Calculated properties

Crystal, Symmetry, Case, Method, Result
MgCrTi(PO4)3, R3c, -, r2SCAN+U+rVV10, shear modulus 71 GPa; Young's modulus 183 GPa
Mg2SnSe4, I-4, -, r2SCAN+rVV10, density 4.17 g/cm³; energy above competing phases 58 meV/atom; cohesive energy 3.53 eV/atom
SnNa2Se3, No. 14, (1 0 0) surface plane, r2SCAN+rVV10, ionization potential 4.90 eV
HfBa4O6, No. 167, -, HSE06, calculated least direct gap 4.54 eV
PdLa4O8, No. 65, -, r2SCAN+U+rVV10, formation energy -3.00 eV/atom
Cu2SmGe2, No. 139, -, r2SCAN, density 8.22 g/cm³; energy above competing phases -84 meV/atom; states at Fermi level 0.24 per eV per atom
Bi2Mg2Yb, No. 164, -, r2SCAN+rVV10, formation energy -0.65 eV/atom
BaLiN, No. 62, -, r2SCAN, magnetic moment 0.00 μB/atom